Calculations on randomly distributed substitutional Ru on Ti sites in titanium disilicide (TiSi2) [Fddd, No. 70] (Ti-site fraction 19%, overall site fraction 6.2/100, no phonons, direction-averaged) with r2SCAN + Kubo-Greenwood on PBEsol geometries yield a residual resistivity ρ0 of 198 μΩ·cm and a residual resistivity per unit defect concentration of 32 μΩ cm per % of sites.
Calculations on randomly placed F atoms on Al sites in Al [Fm-3m] (5.8 per 100 lattice sites, atoms at rest, averaged over directions) with PBEsol + Kubo-Greenwood (remark: many defects may have changed form on relaxing) yield a residual resistivity ρ0 of 19.3 μΩ·cm and a residual resistivity per unit defect concentration of 3.3 μΩ cm per % of sites.
Calculations on randomly placed Pd atoms on Co sites in CoSi2 [Fm-3m] (12.1 per 100 lattice sites, or 36% of the Co sites, atoms at rest, averaged over directions) with PBEsol + Kubo-Greenwood (remark: the extrapolation to zero broadening is over 20% unsure) yield a residual resistivity ρ0 of 14.6 μΩ·cm and a residual resistivity per unit defect concentration of 1.2 μΩ cm per % of sites.
Calculations on randomly distributed substitutional Ge on Al sites in copper dialuminide (CuAl2) [I4/mcm, No. 140] (Al-site fraction 18%, overall site fraction 11.9/100, no phonons, direction-averaged) with PBEsol + Kubo-Greenwood yield a residual resistivity ρ0 of 13.2 μΩ·cm and a residual resistivity per unit defect concentration of 1.1 μΩ cm per % of sites.
Calculations on randomly placed Mo atoms on Ti sites in TiN [Fm-3m] (2.9 per 100 lattice sites, or 6% of the Ti sites, atoms at rest, averaged over directions) with PBEsol + Kubo-Greenwood yield a residual resistivity ρ0 of 18.2 μΩ·cm and a residual resistivity per unit defect concentration of 6.3 μΩ cm per % of sites.
With LDA + Kubo-Greenwood on PBEsol geometries, we obtain for randomly distributed substitutional Nb on Ru sites in ruthenium metal (Ru) [P63/mmc, No. 194] (mean over directions with stationary atoms, 12.0 defects for every 100 sites of the host lattice) a residual resistivity ρ0 of 34.3 μΩ·cm and a residual resistivity per unit defect concentration of 2.9 μΩ cm per % of sites.
Calculations on randomly placed Ge atoms on W sites in W [Im-3m] (6.0 per 100 lattice sites, atoms at rest, averaged over directions) with PBEsol + Kubo-Greenwood (remark: spin-orbit coupling, which is left out, would probably raise it) yield a residual resistivity ρ0 of 66.8 μΩ·cm and a residual resistivity per unit defect concentration of 11 μΩ cm per % of sites.
With LDA + Kubo-Greenwood on PBEsol geometries, we obtain for randomly placed Ru atoms on Al sites in RuAl [Pm-3m] (2.8 per 100 lattice sites, or 6% of the Al sites, begun with parallel moments, atoms at rest, averaged over directions, two spin channels in parallel) (remark: spin mixing could raise it) a residual resistivity ρ0 of 21.2 μΩ·cm and a residual resistivity per unit defect concentration of 7.5 μΩ cm per % of sites.
Calculations on randomly distributed substitutional W on Ir sites in iridium (Ir) [Fm-3m, No. 225] (mean over directions with stationary atoms, 5.8 defects for every 100 sites of the host lattice) with PBEsol + Kubo-Greenwood (remark: spin-orbit coupling, which is left out, would probably raise it) yield a residual resistivity ρ0 of 12.3 μΩ·cm and a residual resistivity per unit defect concentration of 2.1 μΩ cm per % of sites.